Calculated properties

Calculations on tetragonal Hf8In in I4/mmm, tetragonal with HSE06 yield a calculated energy band gap of 0.00 eV.